ordered PbSe0.125S0.125Te0.75 (P-1) was studied in PBEsol, where its mixing energy relative to Pb4STe3 and Pb4SeTe3 in the C2/m structure equals 0.630 meV/atom.